Computed values

vdW-DF-C09 predicts that monoclinic MoFePSb (Pm) has a total magnetic moment per atom of 0.18 μB per atom.